First-principles data

| Formula | Symmetry | Case | Method | Remark | Result |
|---|---|---|---|---|---|
| the aqueous cleavage of the Ge-Si bond of GeH3-SiH3 (a cluster model of SiGe) by water (helped by NH3) | - | 3 further explicit waters, etchant at 1 mol/L, direct path with no adduct | r2SCAN-D4/SMD//B3LYP-D4 | this method missed its lab check; the change with temperature is unreliable; rough, as its top isn't a saddle; ωB97M-V's barriers for Ge and SiGe are far above those from measured etch rates | log10(k_Eyring/s⁻¹) per bond at 80 °C with 1 mol/L etchant -10.9 |
| clean GaN(10-10) | - | reaction Ga(CH3)3(g) → Ga(CH3)2* + CH3* (dissociative adsorption; Ga(CH3)2 goes to the N atom and CH3 to the B atom) at two bonded surface atoms (bare B and bare N), 1.32 nm² cell | r2SCAN+rVV10 | - | Ga-N bond length of the newly formed bond in the product 1.94 angstrom; C-B bond length of the newly formed bond in the product 1.62 angstrom |
| α-cristobalite SiO2(101) slab bearing 4.9 single silanols (≡Si-OH) per square nanometer of surface | - | band of the Si-O stretch of O bonded to Hf and Si (mixed with the bend of OH bonded to Si; the higher in wavenumber of 2 such; one mode per cell) at the reacting site after the step Hf-O-H* + SiH(NMe2)3 → Hf-O-SiH(NMe2)2* + HNMe2 (earlier: HfCl4 binds at O-H and loses Cl as HCl, then H2O replaces the grafted group's Cl with OH, releasing HCl (three times)), cell area 1.6 nm² | DFT-PBEsol | the product may have lower forms | mean length of the bonds involved in the stretch 1.615 angstrom |
| reaction Ta((CH3)3CN)(N(CH3)2)2(NH2)* → Ta((CH3)3CN)(N(CH3)2)(NH2)* + N(CH3)2* on N-terminated ε-TaN(10-11) | - | - | r2SCAN+rVV10//rev-vdW-DF2 | the same calculation in rev-vdW-DF2 missed its lab check | Ea from the adsorbed reactant 0.46 eV |
| gas-phase addition of H2S to OsO4 to form OsO3(OH)(SH) | - | - | CCSD(T)//ωB97X-D3(BJ) | not checked against measurements | ΔrH(298 K) 51.5 kJ mol⁻¹ |
| ordered Mg0.25Zn0.75Se | #215 | Ru_{Mg} center, ordered alloy, under the most favorable growth conditions for the defect, Δμ_Ru = 0 eV and Δμ_Mg = -2.16 eV relative to the elemental phases | r2SCAN with HSE06 band edges | not checked against measurements | defect formation energy at the valence band maximum (q = +2) 0.35 eV; defect formation energy at the valence band maximum (q = +1) 1.11 eV; defect formation energy at the valence band maximum (q = 0) 2.31 eV; defect formation energy at the valence band maximum (q = -1) 4.31 eV; defect formation energy at the valence band maximum (q = -2) 7.57 eV; midgap formation energy 2.31 eV |
| a-InGaO (In:Ga = 1:1) | - | O atom (bonded to 2 In and 2 Ga; to 2 In and 1 Ga without the defect; 3.97 Å from the defect) at an O vacancy holding one H (charge -1; as H on metal; the missing O was bonded to 1 In and 2 Ga; nearest metals Ga at 1.7 Å, In at 2.0 Å, Ga at 3.0 Å, Ga at 3.5 Å and Ga at 3.5 Å) | DFT-r2SCAN | such values missed their lab check; a learned potential made the glass; it may ionize in a larger cell; metals trap two of the electrons, and in HSE06 such forms are almost never as stable as charge +1; includes a lasting rearrangement of the glass | ¹⁷O quadrupole coupling constant (C_Q) 2.18 MHz; electric field gradient asymmetry parameter 0.11 |
| InGaZnO4 | #10 | V_{Ga}–Hf_{In} complex, ordered-cation cell, In site, coordination number 6 (O), d_avg = 2.19 Å, M = 1 μB (q = +1), M = 2 μB (q = 0), metastable at q = +1 | DD-r2SCAN + one-dimensional multiphonon theory with HSE06 coupling | may be a broken-symmetry spin state; one charge is never the lowest (negative U); the carrier's state changes on the way, so the curve is extrapolated; the carrier changes its orbital on the way; from an extrapolated curve; other routes probably dominate; such values missed their lab check badly, and real capture can be far faster | direct nonradiative multiphonon electron capture cross section at room temperature, initial charge state +1 7.5e-22 cm² |
| fluorinated monoclinic HfO2(-111) with 18.3 × 10¹⁴ F atoms/cm² | - | one impact of a neutral 50 eV Ne atom, θ = 0° from the surface normal, impact parameter b = 1.14 Å (F, height 1.0 Å) and 1.30 Å (Hf, depth 0.5 Å), T_slab = 0 K, depth = 0 at the topmost host atom, negative above | r2SCAN molecular dynamics | one trajectory, not a mean | distance from the projectile to the nearest atom at 20.3 fs 1.65 angstrom; distance from the projectile to the nearest atom at 24.2 fs 1.57 angstrom; distance from the projectile to the nearest atom at 27.7 fs 1.29 angstrom; distance from the projectile to the nearest atom at 57.9 fs 1.72 angstrom; distance from the projectile to the nearest atom at 155.1 fs 1.84 angstrom; distance from the projectile to the nearest atom at 286.7 fs 2.22 angstrom |
| CoAl | #221 | antisite mixing between the sublattices, Bragg–Williams S = 0.00 (1 perfect order, 0 complete disorder), ferromagnetic initial moments, no thermal vibrations, orientationally averaged, spin-up and spin-down channels conducting in parallel | PBEsol + Kubo-Greenwood | not checked against measurements; spin mixing could raise it; the lattice partly rebuilt itself on relaxing; a cell changed shape, which a film might not allow | ρ0 148 micro-ohm cm |
| near-interface O_i at the GaN(1-100)/SiO2 interface | - | 0.5 Å inside a-SiO2 from interface 1, Si coordination number 2 (q = 0) and 2 (q = -2) | HISS | one site in one model; the defect moves or rebonds away from this site; not converged with the cell's size; the same calculation in HSE06 missed its lab check | thermodynamic charge transition level ε(0/-2) referenced to the GaN valence band maximum 3.29 eV |
| gas-phase dissociative electron attachment e⁻ + AsMe2(OtBu) → AsMe2 + OtBu⁻ | - | - | B2GP-PLYP-D3(BJ)//ωB97X-D3(BJ) | not checked against measurements | thermochemical threshold Eth(0 K) 1.35 eV |
| GaP | - | Mg_{Ga}–Mg_{Ga} complex, charge -1, spin 1/2, about C2v symmetry, nucleus: P with 2 Ga at 2.30 to 2.31 Å and 2 Mg at 2.49 to 2.50 Å, with the most spin | DFT-HSE06 | probably depends on the cell's size; the isotropic part lacks core polarization | ³¹P HFC Axx (principal value of smallest magnitude) -70.6 MHz; ³¹P principal hyperfine coupling constant (intermediate in magnitude) -73.1 MHz; largest-magnitude principal value of the ³¹P hyperfine tensor 311 MHz |
| alpha-Al2O3 | R-3c | N on O's site next to interstitial Cu, charge 0, C1 symmetry, atom: the defect's N, with 4 Al and 1 Cu as neighbours | DFT-r2SCAN | - | Einstein frequency along the stiffest axis (all other atoms fixed) 808 cm⁻¹; middle principal Einstein frequency of the atom with the rest of the lattice held fixed 719 cm⁻¹; lowest principal Einstein frequency of the atom with the rest of the lattice held fixed 590 cm⁻¹ |
| a-InZnO (In:Zn = 1:2) | - | In atom (bonded to 5 O and 1 H; to 6 O without the defect; 2.10 Å from the defect) at an O vacancy holding two H (charge +2; as one H on metal and a hydroxyl; the missing O was bonded to 1 In and 3 Zn; nearest metals Zn at 1.9 Å, Zn at 2.0 Å, In at 2.2 Å, Zn at 2.2 Å and Zn at 2.8 Å) | DFT-r2SCAN | such values missed their lab check, which had only other elements; a learned potential made the glass | C_Q (e²qQ/h) of ¹¹⁵In 130 MHz; electric field gradient asymmetry parameter 0.65 |
| In-Ga-Zn oxide (amorphous, 1:3:2 metal atomic ratio) | - | hydroxyl's O at an O vacancy holding two H (charge +2) | DFT-r2SCAN | such values missed their lab check; a learned potential made the glass; some sites include a lasting rearrangement of the glass | mean abs(C_Q) of ¹⁷O over 8 sites 6.33 MHz; smallest absolute ¹⁷O NQCC (C_Q) of 8 oxygen sites 3.51 MHz; largest absolute ¹⁷O quadrupole coupling constant C_Q among 8 sites 7.78 MHz; 1σ variation over 8 sites in the unsigned ¹⁷O NMR quadrupolar coupling C_Q 1.31 MHz |
| free-standing (001) slab of monoclinic (P21/c) HfO2 with 6 cation layers | - | 2×1 cell, bare, 1 Al on Hf sites and 1 F on O sites per 53 Å² cell, dopants in the second cation layer | r2SCAN+rVV10 | this method missed its lab check | E(Al in the given layer) − E(Al at the film center) -0.291 eV per Al |
| a-SiO2/a-InGaZnO4 stack | - | Zn atom (bonded to 4 O at 1.95 to 2.19 Å and 1 Cl at 2.38 Å; bonded to the added Cl; 2.2 Å into the amorphous InGaZnO4 from the interface) at an O vacancy with added Cl (charge +1; 3.3 Å into the amorphous InGaZnO4 from the interface) in a stack | DFT-HSE06 | one small model of the interface; includes a wider rearrangement of the stack | ground-state Zn partial charge from intrinsic atomic orbitals 1.51 e |
| A-type La2O3 | - | V_{O}–Sr_{La} complex, charge 0, spin 1/2, on the O site with 6 La at a mean 2.73 Å, about Cs symmetry, nucleus: La with 7 O at 2.35 to 2.73 Å, 5.52 Å from the atom with the most spin | PBEsol on HSE06 geometries | - | spin-up minus spin-down electron count in the atom's Voronoi cell 0.001 electrons |
| Al7BN8 | #8 | Ce_{B} center, ordered alloy | DD-RSH-CAM | not checked against measurements | zero-phonon energy for electron capture at a centre of charge +1 3.12 eV; lattice relaxation energy for electron capture by the +1 charge state 0.92 eV; average phonon energy for electron capture in charge state +1 89 meV; lower bound on the HR factor for electron capture at charge +1 10.4; classical barrier for nonradiative electron capture in the +1 charge state 1.31 eV; PL band maximum ħω_max for radiative capture of a CBM electron in charge state +1 2.20 eV |
| In-Ga-Zn oxide (amorphous, 1:4:1 metal atomic ratio) | - | Zn atom (bonded to 4 O; to 5 O without the defect; 2.20 Å from the defect) at an O vacancy (charge 0; the missing O was bonded to 1 In, 1 Ga and 1 Zn; nearest metals Ga at 1.5 Å, In at 1.6 Å, Zn at 2.2 Å, Ga at 3.3 Å and Ga at 3.6 Å) | DFT-r2SCAN | not checked against measurements; a learned potential made the glass; with the core hole its sign may differ | Zn 1s BE shift (initial state only) vs. mean Zn BE of the defect-free film 0.49 eV; initial-state Zn 1s core-level binding energy shift relative to the same atom in the defect-free structure 0.60 eV |
| breaking of the Ge-O bond in a cluster model of SiGe, GeH(SiH3)2-OH, on reaction with HF2⁻ in the aqueous phase | - | extra explicit waters: 3, etchant: 1 M, mechanism: associative | LC-ωPBE-D3(BJ)/SMD//B3LYP-D4 | this method missed its lab check; no saddle was found, so a constrained structure stands in for it | Gibbs free energy of the first transition state (Ge-F bond formation) relative to the separated reactants at 25 °C 44.5 kJ mol⁻¹; ΔG‡ for Ge-O bond cleavage via TS3 measured from the separated reactants at 25 °C 28.8 kJ mol⁻¹ |
| CCC adsorbed on the Co/Si termination of CoSi2(110) | - | - | rev-vdW-DF2 | - | net charge of the adsorbed species by Bader analysis -1.78 e; adsorption-induced work function change at a coverage of one adsorbate per 1.21 nm² 0.11 eV; largest harmonic frequency of the adsorbed species 1674 cm⁻¹ |
| gas-phase oxidative addition Ru(cod)(CO)2 + SiH2Cl2 → RuH(SiHCl2)(cod)(CO)2 | - | cod: 1,5-cyclooctadiene | ωB97X-D3(BJ) | - | change in entropy from reactants to products at 298 K and 1 bar -189.0 J/(mol K); zero-point energy correction to the reaction enthalpy 8.0 kJ mol⁻¹ |